## isolated system of one neutral potassium atom and one neutral tantalum atom, lowest-energy state found, with respect to the isolated atoms
scalar-relativistic r²SCAN results
remark: not checked against measurements
V(r = 0.3 Å): 7987.0 eV
V(r = 0.35 Å): 5329.3 eV
V(r = 0.4 Å): 3669.1 eV
V(r = 0.45 Å): 2569.4 eV
V(r = 0.5 Å): 1838.1 eV
V(r = 0.6 Å): 1010.9 eV

## P42/nmc-phase ZrO2 with 12.5% La and 6.25% Ti cation substitution, compensated by vacancies on 3.12% of the O sites, fully relaxed Zr26La4Ti2O62 supercell, one special quasi-random structure
r²SCAN results
remark: not checked against measurements; the tetragonal cell is distorted, and is tetragonal only on average
mean high-frequency relative permittivity: 5.01

## Sb-doped 4H-SiC (P6₃mc, 1.3×10²¹ cm⁻³, 2.78% of C sites substituted), r2SCAN cell dimensions of the dopant-free crystal, periodic neutral dopants, h site 4-fold coordinated by Si, local point group 3m, spin-orbit effects excluded
HSE06 on r²SCAN geometries results
remark: not checked against measurements; another form is close in energy, and other methods may prefer it
doping-induced shift of the lowest level of the split conduction band edge: -0.261 eV
spectral weight of the lowest sublevel of the split CBM: 75 %
change in energy on doping of the second-lowest level arising from the conduction band edge splitting: -0.030 eV
spectral weight (split conduction band edge, 2nd-lowest level): 18 %

## wurtzite-structured Ga0.67Sc0.33N(0001) thin film with nitrogen-terminated WN(0001) top and bottom electrodes shorted together, 8 cation planes thick, ordered alloy with zigzag chains of the rarer cation, NiAs-type WN strained to fit the film, abrupt single-domain model, planes counted from the interface that the polarization points away from
r²SCAN+rVV10 results
remark: not checked against measurements; an electrode reconstructed
out-of-plane polar displacement of cations relative to anions in cation layer 1: 0.49 angstrom
out-of-plane polar displacement of cations relative to anions in cation layer 2: 0.56 angstrom
out-of-plane polar displacement of cations relative to anions in cation layer 3: 0.57 angstrom
out-of-plane polar displacement of cations relative to anions in cation layer 4: 0.57 angstrom
out-of-plane polar displacement of cations relative to anions in cation layer 5: 0.57 angstrom
out-of-plane polar displacement of cations relative to anions in cation layer 6: 0.55 angstrom

## aqueous-phase reaction between HF and Ti(OH)3(OHf(OH)3) producing HfF(OH)3 and Ti(OH)4, undissociated species, c = 1 mol/L, pure H2O as implicit solvent only
PBE0-D3(BJ)/SMD//B3LYP-D4 results
remark: checked against only a few measurements; the continuum hydrates HF too weakly
Gibbs free energy change for the reaction at 25 °C: -37.7 kJ mol⁻¹

## interstitial N inside the layer in free-standing monolayer ZrNCl (β)
r²SCAN+rVV10 with spin–orbit coupling results
remark: such values missed their lab check
(+/2+) level relative to the valence band maximum: -0.43 eV
(+/2+) level's depth below the conduction band minimum: 2.63 eV
(+2/+1) transition level referenced to vacuum: -7.38 eV
(-/+) level relative to the valence band maximum: 0.96 eV
(-/+) level's depth below the conduction band minimum: 1.23 eV
(+1/-1) transition level referenced to vacuum: -5.98 eV

## free-standing monolayer 2H-WTe2
HSE06 results
remark: such values missed their lab check
EV relative to E_vac: -5.00 eV

## (10-10) LaCl3, reaction La* + NH3(g) → La(NH3)* at a top La atom (originally bonded to 8 Cl), cell area 1.96 nm²
rev-vdW-DF2//r²SCAN+rVV10 results
remark: not checked against measurements
ΔE_rxn for the ligand-uptake step: -1.13 eV

## bare Ru(0001) slab, O atom (in CO; bonded to C) of reacted tricarbonyl(1,3-cyclohexadiene)ruthenium (split into C8H8O2Ru (on Ru) and CO (on Ru)), θ = 0.99 nm⁻²
r²SCAN ΔSCF on r²SCAN+rVV10 geometries results
remark: its lab check passed, but had no case like this; other products may be lower
oxygen 1s electron binding energy below the Fermi level after calibration against a single experimental peak: 530.31 eV

## atomic Cl adsorbed on dried amorphous SiO2, with strained, exposed Si and 1.4 free OH per nm², θ = 0.69 nm⁻²
r²SCAN+rVV10 results
remark: this method missed its lab check; one small patch, and a learned potential made the glass; the surface is metastable, as it has a lower form
adsorption energy, defined as E(adsorbate/surface) − E(surface) − E(free adsorbate): -1.11 eV
adsorption energy with respect to 1/2 Cl2(g): 0.20 eV

## α-Al2O3, Ge_Al-O_i, charge -1, atom: Ge with 7 O at 1.86 to 2.27 Å, part of the defect
PBEsol ΔSCF on r²SCAN geometries results
remark: such values missed their lab check
Ge 2p core-level shift with respect to Ge_Al in the +1 charge state: -0.98 eV

## OH-terminated amorphous HfO2 (6.7 OH nm⁻²), reaction Hf(NEtMe)4 → HfC12H32N4(H)* (in which the surface's O-H bond parts, with what it took from the surface in brackets; Hf(NEtMe)4 = tetrakis(ethylmethylamido)hafnium) at a full inhibitor layer of acetylacetone (enol) (bound by Hacac + OH* → C5H7O2* + H2O; 3.3 per nm²), surface cell area 1.19 nm², p = 10 Pa
transition-state theory on ωB97M-V//r²SCAN+rVV10 results
remark: not checked against measurements; crowded by its periodic images; one patch of a glass that a learned potential made; with estimated vibrations
log10 of the rate constant from the adsorbed state in s⁻¹ at 250 °C: -2.7